Calculated properties

reaction MoH2(EtCp)2* → MoH(EtCp)2* + H* on Mo(110) precovered with 9.1 CO per nm², in-plane cell area 1.75 nm²; optB88-vdW//rev-vdW-DF2 (remark: the same calculation in rev-vdW-DF2 missed its lab check on clean surfaces' barriers); transition-state level on the energy profile, with the gas-phase reactant as zero -2.57 eV; TS energy shift, covered minus clean surface, gas-referenced 1.85 eV
elementary step HN(CH3)2* → N(CH3)2* + H* at the Al/Ru-terminated (110) surface of RuAl; r2SCAN+rVV10//rev-vdW-DF2 (remark: not checked against measurements; the slab's lower magnetic state isn't used); reaction energy relative to isolated adsorbed species, without coadsorbate interactions -0.08 eV